Calculated properties

AlAg2Ir2As (P4mm)
functional: PET-MAD-S 1.6 (machine-learned potential)
remark: without LO-TO splitting
highest optical phonon frequency at Γ: 376 cm-1

InB3N4 (R3m), at 3 GPa
functional: GFN1-xTB (tight binding)
remark: doubtful: it relaxed to a cell whose proportions differ from the given one's by over 8%
atomic volume: 9 Å3/atom

NiPtGeSi (Pmn21), +3% uniaxial strain along [010], other dimensions held
functional: DFT (PBE)
density of states within about 0.2 eV of the Fermi energy: 0.269 states/eV per atom

AlScO3 (Imma)
functional: r2SCAN meta-GGA
electron band mass: 1.62 m_e

CoO (P42/mmc)
functional: DFT (PBE)
computed Eg: 0.0 eV

Ta3Si5 (P4/mmm), at 5 GPa
functional: DFT (PBEsol)
density of states within about 0.2 eV of the Fermi energy: 0.763 states/eV per atom

Sn3ZrS8 (R-3m)
functional: DFT (PBEsol)
remark: doubtful: it includes the strain energy of another functional's geometry
enthalpy of formation: -0.7 eV atom⁻¹

AgRb2SbCl6 (Fm-3m), +2.4% biaxial strain in the (111) plane
functional: PET-MAD-S 1.6 (machine-learned potential)
strain energy per atom: 3.396 meV atom⁻¹
average in-plane stress (tensile positive): 0.738 GPa

hcp Cu, +2.4% biaxial strain in the (11-20) plane
functional: ADP (force field)
strain energy per atom: 8.182 meV atom⁻¹
average in-plane stress (tensile positive): 4.619 GPa

Cd2Y2KCsN4 (I-42m), +1.6% biaxial strain in the (001) plane
functional: r²SCAN+rVV10
electron band mass: 0.25 m_e

NiPtMnGe (F-43m)
functional: DFT (PBE)
computed Eg: 0.0 eV

AlBP2 (P3m1)
functional: DFT (PBEsol)
remark: doubtful: it includes the strain energy of another functional's geometry
enthalpy of formation: 0.0 eV atom⁻¹

Hf2Ti4CN (P-3m1)
functional: PET-OMat-S (machine-learned potential)
incompressibility: 124 GPa

HfVN2 (P-6m2)
functional: DFT (PBEsol)
C13: 166.9 GPa
C33: 631.7 GPa
C44: 129.2 GPa
Poisson's ratio (Hill): 0.276
aggregate compressional wave velocity VP: 6.849 km s⁻¹
polycrystalline shear wave velocity: 3.811 km s⁻¹

rutile HfO2
functional: DFT (PBE)
minimum optical phonon frequency ω_min at the Γ point (imaginary modes negative): 94.03 cm-1
ε∞ (isotropic average): 4.644
experimental value: HfO2 (phase not stated): electronic permittivity = 4 (from refractive index squared)

bcc Ta
functional: r2SCAN meta-GGA
density of states within about 0.2 eV of the Fermi energy: 1.255 states/eV per atom
average Fermi velocity: 6.179 10⁵ m/s